Computed values

crystal; symmetry; method; maximum sphere-projected spin moment m_s without 4f moments [μB]; energy change from the most favourable altermagnetic order to the most favourable competing order [meV per magnetic atom]
PrCrB₄; Pbam, #55; r2SCAN; 1.88; -246